First-principles data

a-SiO2 with 4.1 surface OH sites per nm², etch step (*O)3Si(OH) + HCOOH(g) → (*O)2Si(OCHO)(OH) + *OH (HCOOH breaking the Si-O back bond), Si site with initial Si-O bond lengths of 1.59, 1.62, 1.64 and 1.65 Å, cleavage of the 1.62 Å bond, 1.45 nm² surface cell by transition-state theory on r2SCAN+rVV10 (remark: this method missed its lab check on barriers; one patch of a glass that a learned potential made; one site of one small amorphous model; the saddle may be that of another motion; the surface is metastable, as it has a lower form) -> log10 of the rate of crossing the barrier in s⁻¹ (from the gas at 1 Torr, per free site, 250 °C) -3.8, log10 of the rate of crossing the barrier in s⁻¹ (from the gas at 1 Torr, per free site, 600 °C) -1.7, log10 of the rate constant of crossing the barrier in s⁻¹ (from the adsorbed state, 25 °C) -10.6, log10 of the rate constant of crossing the barrier in s⁻¹ (from the adsorbed state, 250 °C) -0.8, log10 of the rate constant of crossing the barrier in s⁻¹ (from the adsorbed state, 600 °C) 4.5
Cl/Si(001)-(2×1) with ε∥ = −1.5%, reaction SiCl2(g) + Cl* → SiCl3* (insertion in a surface bond) at a surface Si atom, A = 2.29 nm² per surface cell by transition-state theory on ωB97M-V//r2SCAN+rVV10 with a CCSD(T) cluster correction (remark: not checked against measurements) -> log10 of the rate of crossing the barrier in s⁻¹ (from the gas at 1 Torr, per free site, 400 °C) -1.8, log10 of the rate of crossing the barrier in s⁻¹ (from the gas at 1 Torr, per free site, 600 °C) -1.0, log10 of the rate of crossing the barrier in s⁻¹ (from the gas at 1 Torr, per free site, 800 °C) -0.5, log10 of the rate of crossing the barrier in s⁻¹ (from the gas at 1 Torr, per free site, 1000 °C) -0.2, log10 of the rate constant of crossing the barrier in s⁻¹ (from the adsorbed state, 400 °C) 7.1, log10 of the rate constant of crossing the barrier in s⁻¹ (from the adsorbed state, 600 °C) 8.1
adsorbate-free Ge(001)-(2×1), reaction PH3(g) → PH2* + H* (dissociative adsorption; PH2 goes to the Si atom and H to the Ge atom) at the two atoms of one dimer (bare Ge and bare Si), A = 2.56 nm² per surface cell by transition-state theory on rev-vdW-DF2//r2SCAN+rVV10 (remark: r2SCAN+rVV10 missed its lab check on barriers) -> log10 of the rate of crossing the barrier in s⁻¹ (from the gas at 1 Torr, per free site, 300 °C) 3.6, log10 of the rate of crossing the barrier in s⁻¹ (from the gas at 1 Torr, per free site, 400 °C) 3.4, log10 of the rate of crossing the barrier in s⁻¹ (from the gas at 1 Torr, per free site, 500 °C) 3.3, log10 of the rate constant of crossing the barrier in s⁻¹ (from the adsorbed state, 300 °C) 6.1, log10 of the rate constant of crossing the barrier in s⁻¹ (from the adsorbed state, 400 °C) 7.0, log10 of the rate constant of crossing the barrier in s⁻¹ (from the adsorbed state, 500 °C) 7.7
Ge(111) with a single hydrogen atom chemisorbed on each first-layer germanium atom, etch step (*Ge)SiHF2 + HCl(g) → *GeH + SiHClF2(g) (HCl breaking the last Si-Ge back bond), simulation cell of 1.25 nm² by transition-state theory on RPBE//r2SCAN+rVV10 (remark: r2SCAN+rVV10 missed its lab check on barriers) -> log10 of the rate of crossing the barrier in s⁻¹ (from the gas at 1 Torr, per free site, 25 °C) -23.4, log10 of the rate of crossing the barrier in s⁻¹ (from the gas at 1 Torr, per free site, 250 °C) -12.4, log10 of the rate of crossing the barrier in s⁻¹ (from the gas at 1 Torr, per free site, 600 °C) -6.4